Computed values

tetragonal Sn2Ir2Ca (space group P4/nmm), neutral Ir_Sn (4-fold site), 30-atom cell, from the pure elements
functional: PBEsol
formation energy: 1.49 eV

A15 Mo3Ge (space group Pm-3n), Ta substituting for Ge, 1 in 8
functional: r²SCAN
near-Fermi-level density of states (DOS, window half-width ≈ 0.4 eV): 0.524 states/eV per atom

orthorhombic Hg3Cd2S3Se2 (space group Imm2)
functional: Stillinger-Weber (force field)
bulk modulus B: 60 GPa

TaNbV2O10 (space group P1), neutral O vacancy (site 8 of 10), 28-atom cell
functional: HSE06
mean radial shift ⟨Δr⟩ of the defect's first neighbours (negative if inward): -0.057 Å
maximum host-atom displacement: 2.517 Å

orthorhombic GaAg3Ba4 (space group Pmm2), neutral Vac_Ba (next to 6 Ag and 1 Ga), 32-atom cell, from the pure elements
functional: PBEsol
formation energy: 1.74 eV

(001)-oriented tetragonal InScYN3 surface (space group P4/nmm), 13.9 Å film
functional: r²SCAN
surface energy σ: 0.94 J m⁻²

M-YTaO4 (space group C2/c), Li substituting for Ta, 1 in 8
functional: PBEsol+SOC
net spin magnetic moment per cell: 3.998 Bohr magnetons
maximum local spin moment: 0.643 Bohr magnetons
magnitude of the largest atomic orbital magnetic moment: 0.006 Bohr magnetons

ScCuSe2, (110) film, about 11 Å thick (on the ordered crystal's own axes)
functional: HSEsol
computed smallest direct gap: 2.045 eV

tetragonal Al4Ga3CuCa2 (space group P-4m2)
functional: r²SCAN
near-Fermi-level density of states (DOS, window half-width ≈ 0.4 eV): 0.248 states/eV per atom

triclinic RuSc5 (space group P-1)
functional: r²SCAN
cell parameter a: 3.312 Å
b lattice parameter: 5.848 Å
lattice constant c: 7.711 Å
density ρ: 4.068 g/cm3
mean nearest-neighbour distance: 2.811 Å
average distance from Ru to its 8 nearest neighbors: 2.758 Å

BaNbAs (space group P4/nmm), neutral Ba vacancy, 24-atom cell
functional: r2SCAN+D3(BJ)
near-Fermi-level density of states (DOS, window half-width ≈ 0.4 eV): 0.444 states/eV per atom

cubic CoIrMnGe (space group F-43m)
functional: PET-OMat-S (machine-learned potential)
E_form: -0.24 eV per atom

rhombohedral Te2As2S (space group R-3m), two-dimensional structure, 3 layers
functional: LDA
computed smallest direct gap: 0.833 eV

Cs2SeF4Cl2 (space group I4/m), S substituting for Cl, 1 in 8
functional: PBE0
computed occupied-unoccupied gap: 2.370 eV
net spin magnetic moment per cell: 1 Bohr magnetons
maximum local spin moment: 0.292 Bohr magnetons

Pb4Ge2TeSe5 (space group C2/m)
functional: PET-OMAD-S (machine-learned potential)
bulk modulus B: 50 GPa

(100)-oriented orthorhombic Ir2TbB2 surface (space group Fddd), 4.4 Å film
functional: PBEsol
near-Fermi-level density of states (DOS, window half-width ≈ 0.2 eV): 1.659 states/eV per atom
spin polarization P close to the Fermi level: -80.85 %
maximum local spin moment: 5.861 Bohr magnetons